Compound; Symmetry; System; Theory; Remark; Result
MoTaW6; P4/mmm, tetragonal; -; r2SCAN; -; "length of lattice vector a 4.497 Å; length of lattice vector c 6.362 Å"
As4HgIn7P4; P1, triclinic; dopants on mutually distant sites; MACE-MPA-0+D3(BJ) (machine-learned potential); doubtful: the cell, or its vacuum, may be too small for this result; energy of the pair relative to the two isolated defects 0.183 eV